Simulation summary

BaRh2In(11-20) surface (R-3m, No. 166), 4.6 Å thin film by DFT-PBEsol -> surface energy per unit area 1.05 J/m²